| Crystal | System | Functional | PL band width W(300 K) for hole capture by the 0 state [eV] |
|---|---|---|---|
| hexagonal La2O3 | Ti_La center | r²SCAN with HSE06 band edges | 0.74 |